{"compound": "As_2O≡Ga• defect near the interface of Al₂O₃ on cation-ended In₀.₅Ga₀.₅As(001)", "system": "0.5 Å into the In0.5Ga0.5As from interface 2, the lower cation-terminated (001) face of In0.5Ga0.5As against Al2O3, total charge 0, reaction: Ga• + HCl → Ga-Cl + H", "method": "r²SCAN + harmonic transition-state theory", "remark": "one path at one site in one model; the dangling bond's spin starts on another atom; the released atom ends up bonded, not free; the products have a lower arrangement; only H's modes are counted; no tunnelling; not checked against measurements", "kinetic isotope effect on the reverse rate, hydrogen over deuterium (at 125 °C)": 2.9, "kinetic isotope effect on the reverse rate, hydrogen over deuterium (at 400 °C)": 2.0}
{"compound": "4H-silicon carbide", "system": "carbon vacancies, 4H polytype, quasi-cubic (k) C site, charge +2, no free-carrier scattering, 1e20 defects/cm³, 300 K, relaxation-time approximation", "method": "HSE06 (partly with r²SCAN force constants) + T-matrix and Boltzmann transport", "remark": "the same calculation in r2SCAN missed its lab check on dopants that give free carriers; the defect's scattering is probably a little low; from a small supercell, whose images affect the defect strongly; a lower structure may have been missed; this charge state may not be the stable one", "phonon frequency (below which 50% of the heat is carried) [THz]": 2.6, "phonon mean free path (below which 50% of the heat is carried) [nm]": 1800}
{"compound": "initially bare Si0.5Ge0.5(100), with buckled dimers (p(2×2)), after adsorbing 13.1 F per nm²", "system": "reaction HF(g) → F(surface) + 1/2 H2(g), 1.23 nm² cell", "method": "r²SCAN+rVV10", "remark": "this method missed its lab check on metals; a rebuilt layer, which a real surface needn't reach; one random arrangement of the alloy", "mean reaction energy (from zero up to this coverage) [eV]": -1.60}
{"compound": "the gas-phase oxidative addition Ru(CH2CHCH2)2 + H2 → RuH2(CH2CHCH2)2", "method": "r²SCAN-D4//ωB97X-D3(BJ)", "remark": "the same calculation in ωB97M-V missed its lab check on transition metals' reaction enthalpies", "reaction enthalpy at 298 K [kJ/mol]": -110.5}
{"compound": "amorphous In-Ga-Zn oxide (In:Ga:Zn = 1:1:4)", "system": "Zn atom (bonded to 5 O; 3.95 Å from the defect) at an O vacancy holding two H (charge 0; as two H on metals; the missing O was bonded to 1 Ga and 2 Zn; nearest metals Zn at 1.8 Å, Zn at 1.9 Å, Ga at 2.4 Å, Zn at 3.3 Å and Ga at 3.3 Å)", "method": "LAK on r²SCAN geometries", "remark": "such values missed their lab check; a learned potential made the glass", "quadrupole coupling C_Q of ⁶⁷Zn [MHz]": 17.4}
{"compound": "two-atom system of uncharged Li and Ru in free space", "system": "lowest electronic state found", "method": "scalar-relativistic r²SCAN", "highest occupied orbital energy (1.4 Å apart) [eV]": -3.88, "highest occupied orbital energy (1.5 Å apart) [eV]": -3.54, "highest occupied orbital energy (1.6 Å apart) [eV]": -3.35, "highest occupied orbital energy (1.8 Å apart) [eV]": -4.07, "highest occupied orbital energy (2 Å apart) [eV]": -4.04}
{"compound": "acetylacetone (enol) adsorbed on α-cristobalite SiO2(101) with 2.4 OSiMe3 and 2.4 OH per nm²", "system": "coverage 0.61 per nm², intact", "method": "RPBE-D3//r²SCAN+rVV10", "remark": "not checked against measurements; distant slab atoms move, so it may depend on the cell's size; one of several forms of this termination; at best metastable, as a reacted form is lower in r2SCAN+rVV10", "adsorption energy (negative if bound) [eV]": -0.61}
{"compound": "hydrogenated amorphous silicon nitride (SiN:H) with 20% H (modelled as Si44N62H26)", "system": "one Xe atom, at one cell's bottleneck, in a ring of 8 Si and 8 N atoms, centred 1.27 Å from the nearest atom of the undisturbed glass, closest contact Xe to H 2.46 Å", "method": "transition-state theory on r²SCAN+rVV10", "remark": "not checked against measurements; the glass is a bond-switching model; uncertain by an order of magnitude or more; a real film may be far more permeable", "log10 of the permeability in mol/(m s Pa) (that cell's, dilute gas, 25 °C)": -104.8, "log10 of the permeability in mol/(m s Pa) (that cell's, dilute gas, 200 °C)": -71.5, "log10 of the permeability in mol/(m s Pa) (that cell's, dilute gas, 400 °C)": -54.6}